Calculated properties

| compound | system | functional | nearest-neighbour Pb–Si distance, charge state +3 [Å] | off-centre displacement of the Pb atom at charge +3 [Å] | nearest-neighbour Pb–Si distance, charge state +2 [Å] | off-centre displacement of the Pb atom at charge +2 [Å] | nearest-neighbour Pb–Si distance, charge state +1 [Å] | off-centre displacement of the Pb atom at charge +1 [Å] |
|---|---|---|---|---|---|---|---|---|
| 3C-SiC | Pb_C defect | DD-RSH-CAM | 2.41 | 0.01 | 2.35 | 0.05 | 2.32 | 0.06 |